First-principles data

When a copper interstitial in CuAu-ordered GaAlAs$_{2}$ (chemically ordered alloy) is calculated with DD-RSH-CAM, the Cu–As nearest-neighbour bond length for charge +1 is 2.50 Å and the Cu–As nearest-neighbour bond length for charge 0 is 2.51 Å.